Q: What does Boltzmann equation in the hybrid HSE06 give for Ag1 Al1 Te4 Zn2 (#121) (temperature: 300)?
A: The average lattice thermal conductivity at 300 K from the Boltzmann transport equation (HSE06) is 4.85 W m-1 K-1, the min. principal κ_L (300 K, BTE, HSE06) is 4.66 W m-1 K-1, the anisotropy factor κ_lat(max)/κ_lat(min) at T = 300 K from the BTE with the HSE06 hybrid functional is 1.06, the average fractional linewidth Γ/ω at T = 300 K from the HSE06 phonon BTE is 1.30 % and the relative coherence contribution to the lattice thermal conductivity at 300 K (BTE, HSE06) is 2.00 %.

Q: What does Boltzmann equation in the hybrid HSE06+D3 give for ZrSeS (P3m1) (temperature: 300)?
A: The average lattice thermal conductivity at 300 K from the Boltzmann transport equation (HSE06) is 10.61 W m-1 K-1, the min. principal κ_L (300 K, BTE, HSE06) is 4.30 W m-1 K-1, the anisotropy factor κ_lat(max)/κ_lat(min) at T = 300 K from the BTE with the HSE06 hybrid functional is 3.20, the average fractional linewidth Γ/ω at T = 300 K from the HSE06 phonon BTE is 1.86 % and the relative coherence contribution to the lattice thermal conductivity at 300 K (BTE, HSE06) is 0.70 %.

Q: What does Boltzmann equation in the hybrid HSE06 give for Cu2 O2 Sr1 (#141) (temperature: 300)?
A: The average lattice thermal conductivity at 300 K from the Boltzmann transport equation (HSE06) is 2.30 W m-1 K-1, the min. principal κ_L (300 K, BTE, HSE06) is 2.22 W m-1 K-1, the anisotropy factor κ_lat(max)/κ_lat(min) at T = 300 K from the BTE with the HSE06 hybrid functional is 1.10, the average fractional linewidth Γ/ω at T = 300 K from the HSE06 phonon BTE is 7.57 % and the relative coherence contribution to the lattice thermal conductivity at 300 K (BTE, HSE06) is 15.32 %.

Task: estimate the Boltzmann equation in the hybrid HSE06+D3 result for Sb2OSe2 (C2/m) (temperature: 300).
Answer: average lattice thermal conductivity at 300 K from the Boltzmann transport equation (HSE06) 2.30 W m-1 K-1, min. principal κ_L (300 K, BTE, HSE06) 1.04 W m-1 K-1, anisotropy factor κ_lat(max)/κ_lat(min) at T = 300 K from the BTE with the HSE06 hybrid functional 4.46, average fractional linewidth Γ/ω at T = 300 K from the HSE06 phonon BTE 4.56 % and relative coherence contribution to the lattice thermal conductivity at 300 K (BTE, HSE06) 8.93 %